DFT results

DFT (r2SCAN) predicts that NbPdSi in I4mm has a resistivity times mean free path, ρλ (in the basal plane) of 11.27 10⁻¹⁶ Ω m² and a resistivity times mean free path, ρλ (along c) of 31.39 10⁻¹⁶ Ω m².